Simulation summary

Ti₄BaS₈ (space group R3̄m), neutral interstitial oxygen, 26-atom cell, from the pure elements by PBEsol -> formation enthalpy -0.88 eV
Ta3MoSi2 (space group Fmm2), neutral Ta vacancy (next to 3 Mo, 4 Si and 8 Ta), 36-atom cell, from the pure elements by PET-OMat-S (machine-learned potential) -> formation enthalpy 3.53 eV